Simulation summary

Within r2SCAN meta-GGA, Ta₃NbMn₂ [Fmm2, no. 42] is found to have an average distance from Ta to its 15 nearest neighbors of 3.010 Å.